First-principles data

Within ωB97M-V//ωB97X-D3(BJ), the gas-phase fragmentation reaction [AlCl(NH2)2]⁺ → [NH2]⁺ + AlCl(NH2) (remark: not checked against measurements) is found to have a reaction energy for dissociation at 0 K of 6.32 eV. the gas-phase fragmentation reaction [Ru(NH2)3]⁺ → [NH2]⁺ + Ru(NH2)2 was studied in ωB97M-V//ωB97X-D3(BJ) (remark: not checked against measurements; a ground state's spin is unsure), where its reaction energy for dissociation at 0 K equals 6.73 eV. the gas-phase dissociation Ta(SiH3)Cl4⁺ (rearranged) → Ta(SiH3)Cl3 + Cl⁺ was studied in ωB97M-V//ωB97X-D3(BJ) (remark: not checked against measurements), where its reaction energy for dissociation at 0 K equals 8.91 eV. the gas-phase dissociation MgCl(OEt)⁻ → Mg(OEt) + Cl⁻ was studied in ωB97M-V//ωB97X-D3(BJ) (remark: not checked against measurements), where its reaction energy for dissociation at 0 K equals 1.89 eV. Within ωB97M-V//ωB97X-D3(BJ), anion dissociation (SiOCl(OH)⁻ → SiCl(OH)⁻ + O, gas phase) (remark: not checked against measurements) is found to have a reaction energy for dissociation at 0 K of 6.25 eV. Within ωB97M-V//ωB97X-D3(BJ), loss of NH3 from gas-phase Ru(CO)4(NH3)⁺ to form Ru(CO)4⁺ (remark: not checked against measurements; far from the other functionals) is found to have a reaction energy for dissociation at 0 K of 1.38 eV. the gas-phase dissociation AsF2Br⁻ → AsF2 + Br⁻ was studied in ωB97M-V//ωB97X-D3(BJ) (remark: not checked against measurements), where its reaction energy for dissociation at 0 K equals 0.97 eV. Within ωB97M-V//ωB97X-D3(BJ), the gas-phase dissociation BCl2(NEtMe)⁻ → BCl2 + NEtMe⁻ (remark: not checked against measurements; the ion is at best metastable; a dipole-bound anion wouldn't show in this basis) is found to have a reaction energy for dissociation at 0 K of 4.08 eV. the gas-phase dissociation GeCl2(NHMe2)⁺ → GeCl(NHMe2)⁺ + Cl was studied in ωB97M-V//ωB97X-D3(BJ) (remark: not checked against measurements), where its reaction energy for dissociation at 0 K equals 1.84 eV. anion dissociation (SiFI3⁻ → SiI3⁻ + F, gas phase) was studied in ωB97M-V//ωB97X-D3(BJ) (remark: not checked against measurements), where its reaction energy for dissociation at 0 K equals 4.45 eV. Within ωB97M-V//ωB97X-D3(BJ), the gas-phase dissociation RhCp(SMe2)⁺ → RhCp⁺ + Me2S (remark: not checked against measurements) is found to have a reaction energy for dissociation at 0 K of 2.00 eV. the gas-phase dissociation IrCp(PMe3)⁺ → IrCp + PMe3⁺ was studied in ωB97M-V//ωB97X-D3(BJ) (remark: not checked against measurements), where its reaction energy for dissociation at 0 K equals 4.90 eV. Within ωB97M-V//ωB97X-D3(BJ), WCl5(NCO)⁺ → WCl4(NCO)⁺ + Cl (gas phase) (remark: not checked against measurements) is found to have a reaction energy for dissociation at 0 K of 0.53 eV. Within ωB97M-V//ωB97X-D3(BJ), Fe(PF3)⁻(g) → Fe⁻(g) + PF3(g) (remark: not checked against measurements) is found to have a reaction energy for dissociation at 0 K of 0.74 eV. Within ωB97M-V//ωB97X-D3(BJ), SiH2Br⁺ → SiH2⁺ + Br (gas phase) (remark: not checked against measurements) is found to have a reaction energy for dissociation at 0 K of 4.21 eV. Within ωB97M-V//ωB97X-D3(BJ), the gas-phase dissociation SnMeF3⁻ → SnF3⁻ + CH3 (remark: not checked against measurements) is found to have a reaction energy for dissociation at 0 K of 0.25 eV. Mo(O)H⁻(g) → MoO(g) + H⁻(g) was studied in ωB97M-V//ωB97X-D3(BJ) (remark: not checked against measurements; a ground state's spin is unsure), where its reaction energy for dissociation at 0 K equals 3.43 eV. the gas-phase dissociation Mo(acac)2⁺ → Mo(acac)⁺ + acac (acac: acetylacetonato) was studied in ωB97M-V//ωB97X-D3(BJ) (remark: not checked against measurements), where its reaction energy for dissociation at 0 K equals 4.86 eV. Within ωB97M-V//ωB97X-D3(BJ), MoClBr⁻(g) → MoBr(g) + Cl⁻(g) (remark: not checked against measurements) is found to have a reaction energy for dissociation at 0 K of 2.79 eV. the gas-phase dissociation CdBr2⁺ → CdBr + Br⁺ was studied in ωB97M-V//ωB97X-D3(BJ) (remark: not checked against measurements), where its reaction energy for dissociation at 0 K equals 4.68 eV. the unimolecular gas-phase decomposition of the rearranged CClBr2I monocation to CClBrI + Br⁺ was studied in ωB97M-V//ωB97X-D3(BJ) (remark: not checked against measurements; the ion is at best metastable), where its reaction energy for dissociation at 0 K equals 4.36 eV. Within ωB97M-V//ωB97X-D3(BJ), FeCl(CO)3⁺ → Fe(CO)3⁺ + Cl (gas phase) (remark: not checked against measurements; far from the other functionals) is found to have a reaction energy for dissociation at 0 K of 2.87 eV. Within ωB97M-V//ωB97X-D3(BJ), the gas-phase dissociation BeS⁺ → Be⁺ + S (remark: not checked against measurements) is found to have a reaction energy for dissociation at 0 K of 3.34 eV. Within ωB97M-V//ωB97X-D3(BJ), the gas-phase dissociation SnMe3Ph⁺ → SnMe2Ph⁺ + CH3 (remark: not checked against measurements) is found to have a reaction energy for dissociation at 0 K of 0.66 eV.